First-principles data

C3Si2 in Imm2 by GFN1-xTB (tight binding) -> volume 10.1 Å³ per atom
Cu8Co in I4/mmm, using the Cu8Al cell parameters by r²SCAN (remark: without LO-TO splitting) -> top optical phonon 230 cm⁻¹